Within PET-OMat-S (machine-learned potential), Li$_6$CoSb$_2$ [P-62m] is found to have a lowest optical phonon at the zone centre (negative if imaginary) of 12.07 cm⁻¹.
W$_2$MoSi$_6$ [C222] was studied in DFT-PBEsol, where its lowest optical phonon at the zone centre (negative if imaginary) equals 156.2 cm⁻¹.
Within PET-OMat-S (machine-learned potential), Ca$_2$TiCrO$_6$ [P4/mmm] is found to have a lowest optical phonon at the zone centre (negative if imaginary) of -101.2 cm⁻¹.
Within EAM (force field), TiNi$_5$ [F-43m] is found to have a lowest optical phonon at the zone centre (negative if imaginary) of 29.05 cm⁻¹.
Within DFT (LDA), Sc4AsN3 [Cm] is found to have a lowest optical phonon at the zone centre (negative if imaginary) of 99.70 cm⁻¹.
Within PET-OMAD-S+D3(BJ) (machine-learned potential), Cs$_2$HF [R-3m] is found to have a lowest optical phonon at the zone centre (negative if imaginary) of 48.96 cm⁻¹.
Within DFT (LDA), TiCo$_2$Al [P4/mmm] is found to have a lowest optical phonon at the zone centre (negative if imaginary) of 199.2 cm⁻¹.
mercuric oxide [P3$_2$21] was studied in DFT (LDA), where its lowest optical phonon at the zone centre (negative if imaginary) equals 38.32 cm⁻¹.
Within SevenNet-0+D3(BJ) (machine-learned potential), InGaSeTe [R3m] (-2% biaxial strain in the (0001) plane) is found to have a lowest optical phonon at the zone centre (negative if imaginary) of 28.08 cm⁻¹.
Within MACE-MPA-0 (machine-learned potential), In$_3$GaSe$_4$ [I-42m] is found to have a lowest optical phonon at the zone centre (negative if imaginary) of -33.42 cm⁻¹.
Within MACE-MPA-0 (machine-learned potential), Sn2ZrTiO6 [Pmm2] is found to have a lowest optical phonon at the zone centre (negative if imaginary) of 31.65 cm⁻¹.
K$_3$BrI$_2$ [P4/mmm] was studied in DFT-PBEsol, where its lowest optical phonon at the zone centre (negative if imaginary) equals 26.16 cm⁻¹ and its mean electronic relative permittivity equals 3.274.
Al$_4$P$_2$BiSb [Pmm2] was studied in DFT-PBEsol, where its lowest optical phonon at the zone centre (negative if imaginary) equals 47.02 cm⁻¹.
Within PBE+D4, Zn$_2$SeTe [R3m] is found to have a lowest optical phonon at the zone centre (negative if imaginary) of 43.78 cm⁻¹.
YAlO3 [Cc] was studied in MACE-MPA-0 (machine-learned potential), where its lowest optical phonon at the zone centre (negative if imaginary) equals 138.2 cm⁻¹.
Within rev-vdW-DF2, an isolated sheet of tungsten diselenide is found to have a lowest optical phonon at the zone centre (negative if imaginary) of 170.0 cm⁻¹.